DFT results

Cs3Co2F9 (C2/c); r2SCAN+U; ΔEf: -2.61 eV per atom
Ba2MnO3 (C2/c); HSE06; maximum local magnetic moment: 3.87 Bohr magnetons; magnetic polarization J: 0.00 T; energy of the lowest non-ferromagnetic order relative to the ferromagnetic state: -88 meV per magnetic atom